Calculated properties

monoclinic HfO2 [P21/c], Sn on Hf's site next to Y on Hf's site, charge +1, spin 1, about C1 symmetry, nucleus: O with 3 Hf at 2.03 to 2.16 Å, 2.76 Å from the atom with the most spin | r²SCAN on HSE06 geometries (remark: in a test radical the isotropic part was over 25% off the all-electron value) | isotropic ¹⁷O hyperfine coupling a: -6.02 MHz | axial ¹⁷O hyperfine coupling b (A∥ = a + 2b): -6.34 MHz
cubic C [Fd-3m], B–Si complex (B_C–Si_C), charge 0, spin 1/2, about C3v symmetry, nucleus: C with 4 C at 1.53 to 1.54 Å, 3.71 Å from the atom with the most spin, mean of 3 alike | DD-PBE0 on HSE06 geometries | isotropic ¹³C hyperfine coupling a: 7.94 MHz | axial ¹³C hyperfine coupling b (A∥ = a + 2b): 1.88 MHz | net spin on the atom (in its Voronoi cell): 0.013 electrons